DFT results

Formula; Symmetry; Theory; Worst-axis resistivity scaling figure of merit ρ_0 × λ [×10⁻¹⁶ Ω m²]
La3Se2S; #71; r²SCAN+rVV10; 16.8